{"formula": "OsHfGe", "sg": "Pnma, no. 62", "xc": "r2SCAN", "ΔE_f [eV atom⁻¹]": -0.63}
{"formula": "BaTeS3", "sg": "Pnma, no. 62", "xc": "HSE06", "computed smallest direct band-gap energy E_g,dir [eV]": 2.95}